First-principles data

MS1 run on MnNi3Te4 (manganese nickel telluride) (P-43m) (remark: not the ground state) finished: magnetic moment = 0.4 Bohr magnetons per atom